Computed values

Formula; Space group; Theory; net magnetic moment μ [μ_B/atom]
K₂NiMnF₆; I4/mmm; r²SCAN+U; 0.00
TlLuSe₂; R-3m; r²SCAN+rVV10; 0.00